Formula	Case	Theory	Remark	C_Q(⁶⁷Zn) [MHz]	Quadrupole asymmetry parameter η
a-InGaZnO4	Zn atom (neighbours O at 1.85, 1.89 and 1.93 Å; nearest metal Ga at 3.00 Å; 3.32 Å from the defect) at an O vacancy (charge +2; the missing O was bonded to 1 Ga and 2 Zn; nearest metals Zn at 1.9 Å, Ga at 2.1 Å, Zn at 2.6 Å, Zn at 2.8 Å and Zn at 3.3 Å)	r2SCAN meta-GGA	such values missed their lab check; a learned potential made the glass	46.0	0.46